Computed values

r2SCAN with the RPA's correction predicts that a neutral N monovacancy in Sc5Zr3N8 (space group R-3m, #166) has a nitrogen vacancy energy E_vac with the random-phase approximation (RPA) correction of 4.14 eV.
r2SCAN with the RPA's correction predicts that a neutral N monovacancy in YZrN2 (space group R-3m, #166) has a nitrogen vacancy energy E_vac with the random-phase approximation (RPA) correction of 4.08 eV.
r2SCAN with the RPA's correction predicts that a neutral N monovacancy in Zr5BN4 (space group I4/m, #87) has a nitrogen vacancy energy E_vac with the random-phase approximation (RPA) correction of 3.48 eV.
r2SCAN with the RPA's correction predicts that a neutral N vacancy in TaWN (space group P4/nmm) has a nitrogen vacancy energy E_vac with the random-phase approximation (RPA) correction of 3.13 eV.
r2SCAN with the RPA's correction gives a neutral N vacancy in ScTi4N5 (space group Immm) a nitrogen vacancy energy E_vac with the random-phase approximation (RPA) correction of 2.92 eV.